DFT results

Compound  Symmetry  System  Method  Remark  Result
Sb5Se  Imm2  -  r2SCAN+rVV10  -  E_surf for the lowest-energy termination of the most easily formed face 0.35 J/m²; work function Φ for the most stable facet and termination 4.45 eV
Rb16SrHg7F32  P4/mmm  (112) surface  r2SCAN  perhaps lowered by a distortion  surface energy σ 0.35 J/m²
Bi16CaO48Sr7  P-31m  -  HSE06  -  cell volume per atom 15.8 Å³/atom
In2O4Zn  P4122  -  r2SCAN  -  formation energy -1.73 eV atom⁻¹